First-principles data

compound; symmetry; case; functional; remark; result
CdMg2S2Se; Cm; -; r2SCAN; -; elastic Debye temperature 267.4 K
Al4PtRu3; R-3m; -; PET-MAD-S 1.6 (machine-learned potential); without LO-TO splitting; top optical phonon 345 cm⁻¹
(11-20)-oriented AlTaTiN surface; P-6m2; film thickness 6.0 Å; PBEsol; -; surface energy 2.50 J/m²
(100)-oriented In3Ca2 surface; Fdd2; film thickness 8.1 Å; r2SCAN; -; "mean distance to the nearest neighbour 3.055 Å; distance between the film's outermost nuclei 6.596 Å; shortest distance between two atoms 2.913 Å"